Simulation summary

crystal  symmetry  case  theory  remark  formation energy from the elements [eV atom⁻¹]
Tl2Ga2SSe3  P3m1  -  PBEsol  doubtful: it includes the strain energy of another functional's geometry  -0.34
TaAs2  I4/mmm  -  WC  doubtful: it includes the strain energy of another functional's geometry  -0.30
lithium copper mercury antimonide Li2CuHgSb2  P3m1  3 + 3 superlattice  PBEsol+D3(BJ)  doubtful: it includes the strain energy of another functional's geometry  -0.28
In2Al2SbAsP2  Pmm2  1 + 1 superlattice  TPSS  doubtful: it includes the strain energy of another functional's geometry  -0.27
potassium lanthanum hafnium oxide KLaHf2O6  P4/mmm  -  PBEsol  -  -3.40
vanadium titanium carbide VTiC2  R-3m  -  SevenNet-l3i5 (machine-learned potential)  -  -0.70
lead titanium nitride PbTiN2  Ima2  -  PBE  doubtful: it includes the strain energy of another functional's geometry  -0.75
MgCdSi2P4  I-4  -  MACE-MPA-0 (machine-learned potential)  -  -0.33
silver gallium aluminum sulfide Ag2GaAlS4  I-4  -  PET-OMAD-S (machine-learned potential)  -  -0.64
MoWS2Se2  P3m1  2 + 2 superlattice  PBE+D3(BJ)  -  -0.79
CuAgAl2Se4  Pc  2 + 2 superlattice  PET-MAD-S 1.6 (machine-learned potential)  -  -0.74
lanthanum yttrium rhodium arsenide LaYRh2As2  Pmm2  2 + 2 superlattice  r2SCAN  -  -1.26